Calculated properties

compound  space group  case  theory  remark  result
(100) germanium with a 2×1 dimer reconstruction and every dimer atom singly H-terminated  -  etch step (*Ge)2GeF2 + HF(g) + H2O(g) → (*Ge)GeF3 + *GeH + H2O(g) (HF breaking the Ge-Ge back bond, with H2O as the proton's relay; once the site has reacted with 1 HF), 1.28 nm² cell  RPBE//r²SCAN+rVV10  r2SCAN+rVV10 missed its lab check on barriers; a lower path may exist  activation barrier (from the adsorbed state) 1.70 eV; transition-state energy (relative to the separated reactants) 1.41 eV; reverse barrier (from the adsorbed products) 1.14 eV
cubic BN  -  interstitial F, charge -1, no free-carrier scattering, 1e20 defects/cm³  PBEsol (partly with r²SCAN force constants) + T-matrix and Boltzmann transport  the same calculation in r2SCAN missed its lab check on dopants that give free carriers; the defect's scattering is probably a little low  lattice thermal conductivity at 300 K (free paths limited by boundaries to 20 nm) 51.9 W/(m K); lattice thermal conductivity at 300 K (free paths limited by boundaries to 100 nm) 116 W/(m K); lattice thermal conductivity at 300 K (free paths limited by boundaries to 1000 nm) 208 W/(m K)
wz-Al0.75Sc0.25N with Zr and compensating vacancies on 12.5% and 4.17% of the cation lattice sites, respectively  -  stress-free, one quasi-random Al28Sc12Zr6N48 cell, uniform polarization reversal through the layered hexagonal structure  HSE06 on r²SCAN+rVV10 geometries  not checked against measurements  switching barrier 74.2 meV per formula unit
low-density a-InGaZnO4 (ρ = 5.24 g/cm³)  -  Ga atom (bonded to 4 O; 2.79 Å from the defect) at an O vacancy holding one H (charge -1; as H on metal; the missing O was bonded to 2 In and 2 Zn; nearest metals In at 1.7 Å, Zn at 1.8 Å, In at 2.1 Å, Zn at 2.3 Å and Ga at 3.4 Å)  r2SCAN meta-GGA  not checked against measurements; a learned potential made the glass; it may ionize in a larger cell; metals trap two of the electrons, and in HSE06 such forms are almost never as stable as charge +1; without the cell's charged background, about 0.2 eV higher per unit of positive charge; with the core hole its sign may differ  initial-state Ga 1s binding-energy shift (relative to its element's mean in the defect-free film) -0.09 eV; initial-state Ga 1s binding-energy shift (relative to the same atom without the defect) -0.15 eV
TiSi2  Cmcm, No. 63  free-standing [100] nanowire (d = 0.55 nm), 6 atoms per repeat, as Ti2Si4, 300 K, current along the wire  PBEsol on rescaled r²SCAN geometries  not checked against measurements; very sensitive to the Fermi level  ballistic conductance 2.34 G₀; ballistic conductance per cross-sectional area 0.761 ×10¹⁵ S/m²; ratio to the bulk's ballistic conductance per area 2.01; ratio to the bulk's conductivity (at the same constant relaxation time) 1.52; share of the ballistic conductance in the majority spin channel 42 %
the reaction MoO(OH)I2* → MoO2I2* + H* on Mo(110)  -  -  rev-vdW-DF2  this method puts whole depositions too far uphill  reaction energy (each species adsorbed separately) -1.07 eV
bare α-Al2O3(0001) slab  -  ordered monolayer of the carboxylic acid C3H6O2 (R-COOH → RCOO* + H*, R = ethyl, H* on a surface anion), 3.41 molecules per nm², 2 per cell  optB88-vdW on rev-vdW-DF2 geometries  this kind of calculation missed its lab check; such changes were mostly too negative; a surface atom has sunk, which raises the work function, and another form may be as low  change in work function on coating (the step in the vacuum level, with no band bending) 0.36 eV
the gas-phase reaction Al(CH3CH(CH2)CH3)2(N(CH3)2) → AlH(CH3CH(CH2)CH3)(N(CH3)2) + CH3C(CH2)CH3  -  -  RPBE//PBE0-D3(BJ)  the same calculation in ωB97M-V missed its lab check  reaction enthalpy at 298 K 54.3 kJ/mol
lone chlorine adatom on the graphene surface  -  -  r²SCAN+rVV10  this method missed its lab check on barriers  hopping diffusion barrier in the easiest direction 0.012 eV
isolated He⁰–Sb⁰ atom pair  -  lowest electronic state found, the interaction energy over the bare nuclei's repulsion  scalar-relativistic r²SCAN  not checked against measurements  screening function (0.8 Å apart) 0.0317; screening function (0.9 Å apart) 0.0227; screening function (1 Å apart) 0.0162; screening function (1.1 Å apart) 0.0117; screening function (1.2 Å apart) 0.00850; screening function (1.3 Å apart) 0.00635
gas-phase dissociation AlMe(OMe) → Al(OMe) + CH3  -  -  r²SCAN-D4//ωB97X-D3(BJ)  not checked against measurements  bond dissociation energy at 0 K 1.48 eV
clean RuAl(110) slab  -  C atom (in C5MoO5; bonded to O and Mo, and to 2 Ru of the surface; one of 2 alike) of reacted Mo(CO)6 (split into C5MoO5 (on Al and Ru) and CO (on Al and Ru)), coverage 1.00 per nm²  PBEsol ΔSCF on r²SCAN+rVV10 geometries  not checked against measurements; other products may be lower  core-level C 1s binding-energy shift (relative to C bonded to O and Mo in gaseous hexacarbonylmolybdenum, after adding the adsorbate-free surface's work function) -3.18 eV
native oxide of tungsten, modeled as amorphous WO3 with 4.1 OH per nm²  -  reaction O-H* + RuCp2 → O-Ru(C5H5)* + CpH (RuCp2 = bis(cyclopentadienyl)ruthenium), 1.46 nm² cell  r²SCAN+rVV10  not checked against measurements; one patch of a glass that a learned potential made; other bonds change too  reaction energy (from the separated reactants to the separated products) 0.31 eV; desorption energy of the gaseous product 0.42 eV
HfZrO4  Pc, No. 7  vacancy–vacancy complex (V_O–V_O), polar orthorhombic phase, Hf and Zr in alternate (001) planes, charge +1, spin 1/2, on the O site with 1 Hf and 2 Zr at a mean 2.11 Å and the O site with 2 Hf and 2 Zr at a mean 2.19 Å, about C1 symmetry, nucleus: O with 2 Zr at 2.11 to 2.24 Å and 2 Hf at 2.20 to 2.24 Å, 4.54 Å from the atom with the most spin  HSE06 hybrid DFT  -  principal ¹⁷O hyperfine value (smallest in size) -4.82 MHz; principal ¹⁷O hyperfine value (middle in size) -5.19 MHz; principal ¹⁷O hyperfine value (largest in size) -16.4 MHz; core-polarization part of the isotropic ¹⁷O hyperfine coupling 2.55 MHz
Cu  Fm-3m, No. 225  Ta-Cl complex formed by replacing two Cu atoms with one Ta and one Cl, 108-site supercell, 2.48 Å apart, on lattice sites 2.53 Å apart, sharing 4 host neighbours  PBEsol on rescaled r²SCAN geometries  the same calculation in r2SCAN missed its lab check on indium's pairs in Cu and Ag; the interaction reaches far, so further shells and periodic images may matter  binding energy (positive if they attract) 0.064 eV
gas-phase dissociative ionization e⁻ + MoCpH(CO)3 → MoCpH(CO)2 + CO⁺ + 2 e⁻  -  -  ωB97M-V//ωB97X-D3(BJ)  not checked against measurements; a ground state's spin is unsure  thermochemical threshold energy at 0 K 16.27 eV